Calculated properties

ωB97X-D3(BJ) run on gaseous Sc(OMe)3⁻, doublet, anion of: trimethoxoscandium finished: zero-point energy = 3.300 eV
r2SCAN-D4//ωB97X-D3(BJ) run on fragmentation of a free WF molecule into the W⁻ anion and atomic fluorine upon electron capture (remark: not checked against measurements) finished: thermochemical threshold at 0 K = 4.73 eV
DFT (PBEsol) run on LuRu (space group Pm-3m), r2SCAN structure finished: average Fermi velocity = 6.84 ×10⁵ m/s
ωB97M-V//ωB97X-D3(BJ) run on the gas-phase dissociative ionization e⁻ + CoH → Co⁺ + H + 2 e⁻ (remark: not checked against measurements; the double hybrid and the other functionals disagree) finished: thermochemical threshold at 0 K = 10.08 eV
r2SCAN ΔSCF on r2SCAN+rVV10 geometries run on bare amorphous InGaZnO4, surface In atom (bonded to 4 O, and to Cl of the adsorbate; 1.1 Å below the adsorbate-free surface's top heavy atom) beside intact adsorbed GaCl3, coverage 0.86 per nm² (remark: its lab check passed, but had no case like this; one small patch, and a learned potential made the glass; partly dissociated, with a bond stretched by over 18%) finished: In 3d5/2 core-level shift with respect to the substrate line = 0.09 eV, initial-state part of BE(In 3d5/2) − BE(substrate In 3d5/2) = -0.03 eV, final-state contribution to the In 3d5/2 core-level shift relative to the substrate peak = 0.12 eV
rev-vdW-DF2//r2SCAN+rVV10 run on α-cristobalite SiO2(101) surface with a single-silanol density of 4.9 nm⁻², reaction O-SiMe2(NMe2)* + O3 → O-SiMe2(NMeCH2-OOOH)* (oxidant's insertion; following O-H* + SiMe2(NMe2)2 → O-SiMe2(NMe2)* + HNMe2; the grafted Si is bonded to one O of the surface), periodic surface cell, 1.63 nm² (remark: not checked against measurements; a lower path may exist; one determinant describes ozone poorly) finished: apparent barrier referenced to separated reactants = -0.29 eV, reverse barrier = 1.53 eV
r2SCAN-D4//ωB97X-D3(BJ) run on gas-phase dissociative ionization e⁻ + BHMe2 → BHMe + CH3⁺ + 2 e⁻ (remark: not checked against measurements) finished: thermochemical threshold at 0 K = 14.29 eV
DFT (PBEsol) run on N at the Σ11 (113)[1-10] symmetric tilt grain boundary in fcc Ir, 1.17 solute atoms per nm² (remark: the same calculation in r2SCAN missed its lab check) finished: min. E_seg, E(most stable segregation site) − E(most stable site in bulk Ir) = -0.61 eV
RPBE//rev-vdW-DF2 run on CH2CHCHC adsorbed on Co/Si-terminated CoSi(100) (remark: the same calculation in rev-vdW-DF2 missed its lab check) finished: formation energy referenced to gas-phase CH4 and H2 = 5.73 eV
HSE06 on r2SCAN geometries run on a-InGaZnO (In:Ga:Zn = 5:1:3), In atom (with a share of the trapped electrons; neighbours O at 2.12, 2.13, 2.14 and 2.19 Å; nearest metal In at 3.02 Å; 1.69 Å from the defect) at an O vacancy (charge 0; the missing O was bonded to 4 In; nearest metals In at 1.7 Å, In at 1.9 Å, In at 2.1 Å, In at 2.6 Å and Zn at 3.2 Å) (remark: such values missed their lab check, which had only other elements; a learned potential made the glass; it may ionize in a larger cell) finished: ¹¹⁵In NQCC (C_Q) = 126 MHz, asymmetry parameter of the nuclear quadrupole interaction = 0.14
RPBE run on 113° (-1 0 2)/(0 2 -1) asymmetric grain boundary in MnP-type NiSi (remark: not checked against measurements) finished: GBE = 1.06 J m⁻²
r2SCAN+rVV10 run on 6-atom Co cluster on the bare TiC(100) surface, lowest-lying isomer found, unreacted with the support (remark: this method missed its lab check) finished: Eb/n relative to isolated adatoms (positive = attractive) = 0.97 eV, cohesive energy per atom of the adsorbed cluster, including its bonding to the surface, vs. free atoms (positive = bound) = 3.93 eV, energy to split into supported clusters of 3 and 3 atoms = 1.65 eV
a mean-field microkinetic model on r2SCAN+rVV10//rev-vdW-DF2 (worse than guessing on published processes) run on thermal ALD of Rh on Rh(211) from [RhCl(CO)2]2, then H2O, doses: 10 Pa for 2 s then 100 Pa for 10 s, with 5 s purges (remark: this model missed its lab check; every site acts as a step edge in the model; the model has no sink for the precursor's carbon, so any that stays limits growth; the slab's lower magnetic state isn't used; unlimited, CVD-like growth from an endless supply of gas) finished: net growth per cycle (GPC) of Rh at 300 °C = 16 atoms/nm², net growth per cycle (GPC) of Rh at 400 °C = 760 atoms/nm²
r2SCAN meta-GGA run on amorphous Ga-Zn oxide (Ga:Zn = 5:1), Ga atom (bonded to 5 O; 3.84 Å from the defect) at interstitial H (charge +1; as a hydroxyl; nearest metals Ga at 2.5 Å, Ga at 2.5 Å, Zn at 2.5 Å, Zn at 2.5 Å and Ga at 2.6 Å) (remark: not checked against measurements; a learned potential made the glass; includes a lasting rearrangement of the glass; without the cell's charged background, about 0.2 eV higher per unit of positive charge; with the core hole its sign may differ) finished: initial-state chemical shift of the Ga 1s binding energy from its mean in the defect-free film = 0.12 eV, initial-state chemical shift of the Ga 1s XPS binding energy from the same atom's defect-free value = 0.10 eV
ωB97M-V//ωB97X-D3(BJ) run on F loss from MoOF⁺ to give MoO⁺ in the gas phase (remark: not checked against measurements; a ground state's spin is unsure) finished: energy change on dissociation at 0 K = 5.15 eV
HSE06 hybrid DFT run on fluorite-type NiSi2 (remark: not checked against measurements) finished: resistivity–mean free path product, constant-λ approximation = 13.9 ×10⁻¹⁶ Ω m²
r2SCAN+rVV10 run on YF3(010) facet, ligand transfer F* + Hhfac → hfac* + HF, which hands hfac to a top Y atom (originally bonded to 8 F), 1.66 nm^2 surface supercell (remark: this method missed its lab check on barriers; the product has a lower form) finished: maximum energy climb along the path through desorption, from any state to a later one = 1.44 eV
r2SCAN+rVV10 run on NMe2Pr adsorbed on hydroxylated α-Al2O3(0001), with 15.3 bridging OH per nm², molecular adsorption, coverage 0.73 nm⁻² (remark: not checked against measurements) finished: adsorption energy, negative when adsorption is favourable = -0.82 eV
ωB97M-V//ωB97X-D3(BJ) run on gaseous LiCp, name: (cyclopentadienyl)lithium finished: C 2p weight in the hole orbital created by vertical ionization = 98 %, r.m.s. radius of the orbital that loses an electron on vertical ionisation = 1.7 Å
r2SCAN + one-dimensional multiphonon theory with HSE06 coupling run on β-Si3N4, pair made of a N-site vacancy and a Si-on-N antisite defect (VN–SiN), on N bonded to 3 Si at 1.74 Å on average and N bonded to 3 Si at 1.74 Å on average, magnetization 0 μB per cell at charge -2 and 1 μB per cell at charge -3 (remark: the repulsion is overstated; such values missed their lab check badly, and real capture can be far faster) finished: electron capture cross-section σn at 300 K via direct multiphonon emission, defect charge q = -2 before capture = 1.5e-20 cm²
HSE06 hybrid DFT run on monoclinic ZrO2 (space group P21/c), vacancy of O next to a vacancy of Zr, charge -3, spin 1/2, on the O site with 3 Zr at a mean 2.09 Å, about C1 symmetry, nucleus: O with 2 Zr at 1.94 to 1.95 Å, 3.66 Å from the atom with the most spin finished: integrated p spin density inside the atomic PAW sphere = 0.005 electrons
r2SCAN meta-GGA run on a-InGaZnO (In:Ga:Zn = 4:1:1), O atom (bonded to 2 Ga and 1 Zn; 3.21 Å from the defect) at interstitial H (charge +1; as a hydroxyl; nearest metals Zn at 2.5 Å, In at 2.6 Å, Ga at 2.6 Å, In at 2.7 Å and In at 3.0 Å) (remark: such values missed their lab check; a learned potential made the glass) finished: ¹⁷O quadrupolar coupling constant C_Q = 4.14 MHz, asymmetry parameter of the nuclear quadrupole interaction = 0.41
r2SCAN+rVV10 on rescaled PBEsol geometries run on RuAl (space group Pm-3m), (320) surface, unreconstructed, vicinal to (110), second lowest-energy edge termination in PBEsol at midway chemical potentials, whose least coordinated atom is Ru with 8 neighbours, with 0.5 fewer Al atoms per period than the crystal and its terraces would have (remark: not checked against measurements; run without spin, though a magnetic state lies lower) finished: specific surface energy (chemical potentials midway between the pure elements' limits) = 3.31 J m⁻²
scalar-relativistic ωB97M-V run on pair of neutral Cd atoms in vacuum, lowest state found, head-on (180° c.m. scattering), c.m. energies (remark: not checked against measurements) finished: turning-point distance for a collision energy of 1 eV = 2.419 Å, turning-point distance for a collision energy of 3 eV = 2.123 Å, turning-point distance for a collision energy of 10 eV = 1.806 Å, turning-point distance for a collision energy of 30 eV = 1.530 Å, turning-point distance for a collision energy of 100 eV = 1.238 Å, turning-point distance for a collision energy of 300 eV = 0.971 Å
HSE06 hybrid DFT run on zinc blende SiGe, Mn in an interstitial position (Mn_i), chemically ordered alloy, most stable configuration at every charge state (remark: not checked against measurements) finished: ΔE_form at ε_vol = -1.5% (hydrostatic), q = +1, EF at VBM = 77 meV, ΔE_form at ε_vol = +1.5% (hydrostatic), q = +1, EF at VBM = -74 meV, ΔEf at -2% biaxial strain in the (001) plane, lowest-energy defect orientation, q = +1, EF = E_VBM = 206 meV, ΔEf at +2% biaxial strain in the (001) plane, lowest-energy defect orientation, q = +1, EF = E_VBM = 15 meV, ΔE_form (-1% strain, uniaxial stress ∥ [110], q = +1, EF at VBM, most stable orientation) = 94 meV, ΔE_form (+1% strain, uniaxial stress ∥ [110], q = +1, EF at VBM, most stable orientation) = 3 meV
DFT (PBEsol) run on F at the Rh(111)/N-terminated wurtzite AlN(000-1) coincidence interface, A = 0.75 nm² per solute, coincidence lattice of 4:3 surface meshes, azimuthal rotation 30°, AlN strained by -0.1% and -0.1% (remark: the same calculation in r2SCAN missed its lab check; an idealized interface, with no sites tried inside the AlN; a lower, rearranged form isn't counted; a lower, rearranged form on a fracture surface isn't counted) finished: ΔW_sep per solute atom (Rice-Wang), solute on the Rh fracture surface, negative for embrittlement = -2.20 eV
optB88-vdW//rev-vdW-DF2 run on fragmentation of adsorbed Si3H8 into SiH3SiH2 and SiH3 adspecies on Si-terminated t-WSi2(112) (remark: the same calculation in rev-vdW-DF2 missed its lab check) finished: ETS − EIS, with the adsorbed reactant as initial state = 0.62 eV, transition-state energy referenced to the vapor-phase reactant = -0.02 eV
HSE06 on r2SCAN geometries run on Ia-3 In2O3 containing 1.9×10²¹ Ga atoms/cm³ in place of 6.25% of the In atoms, ordered array of neutral impurities, 6 nearest-neighbor O, pure host's r2SCAN lattice, local symmetry -3, spin-orbit coupling neglected (remark: not checked against measurements; another form is close in energy, and other methods may prefer it) finished: free-carrier-to-dopant ratio n_free/N_dop (carriers in host bands) = 0.00, calculated gap between occupied and unoccupied bands of the doped supercell at the sampled k-points = 2.525 eV
r2SCAN meta-GGA run on NiAl (space group Pm-3m), self-supporting film (orientation (111), thickness 3.06 nm), conduction along [10-1] at 300 K, 37 layers of atoms, each face ending in aluminum (remark: not checked against measurements) finished: ballistic electrical conductance per unit width with a rigid -0.2 eV shift of the Fermi level = 28.1 G₀/nm, ballistic electrical conductance per unit width with a rigid -0.1 eV shift of the Fermi level = 26.4 G₀/nm, ballistic electrical conductance per unit width with a rigid +0.1 eV shift of the Fermi level = 28.0 G₀/nm, ballistic electrical conductance per unit width with a rigid +0.2 eV shift of the Fermi level = 26.7 G₀/nm
r2SCAN on r2SCAN+rVV10 geometries run on O-covered Mo(110) (0.50 ML, threefold sites, 2×1), C atom (bonded to H, 2 C and Mg; C-C 1.41 to 1.42 Å, C-Mg 2.48 Å; one of 5 alike) of intact adsorbed MgCp2, at a coverage of 0.89/nm² (remark: partly dissociated, with a bond stretched by over 18%) finished: C Bader charge (ground state) = -0.21 e, final-state Bader charge of C, including the core-hole charge = -1.28 e, Bader electrons gained by the adsorbate upon core-hole creation (overestimates the charge transfer) = 0.39, difference between the highest and lowest initial-state C 1s shifts of like atoms = 0.13 eV
scalar-relativistic r2SCAN run on single gas-phase pair of neutral Ni and Br atoms, most stable electronic state found finished: ε_HOMO(R = 0.6 Å) = -2.31 eV, ε_HOMO(R = 0.7 Å) = -2.21 eV, ε_HOMO(R = 0.8 Å) = -4.72 eV, ε_HOMO(R = 0.9 Å) = -5.52 eV, ε_HOMO(R = 1 Å) = -6.19 eV, ε_HOMO(R = 1.1 Å) = -5.96 eV
r2SCAN + spin-orbit coupling run on Ca2Pd2In (space group C2/c), r2SCAN structure, axes b < c < a finished: average Fermi velocity = 5.73 ×10⁵ m/s